Calculations on GaCd₂AgSe₄ in #121 with DFT-r2SCAN yield a volume of 26.8 Å³/atom.